Calculated properties

Compound & Space group & Method & Remark & ΔH$_{f}$ [eV/atom] \\
\hline
Li$_{5}$RuO$_{4}$ & C2/m & TM & doubtful: it includes the strain energy of another functional's geometry & -1.67 \\
ordered CdPbSe$_{0.5}$Te$_{1.5}$ & Fmm2 & hybrid DFT (HSE06) & - & -0.42 \\
NdPd2Ge2 & I4/mmm & PET-OMat-S (machine-learned potential) & - & -0.83 \\
Hf$_{4}$MgN$_{2}$Te & P$\bar{6}$m2 & SevenNet-0 (machine-learned potential) & - & -1.04 \\
SnTe2 & P-3m1 & DFT (r2SCAN) & doubtful: it includes the strain energy of another functional's geometry & -0.11 \\
Al3Te2Se2 & C2/m & PET-OMat-S (machine-learned potential) & - & -0.49 \\
Li$_{2}$Al & Immm & RPA@r2SCAN & - & -0.13 \\
BiInSe$_{2}$ & R$\bar{3}$m & DFT (r2SCAN) & - & -0.43 \\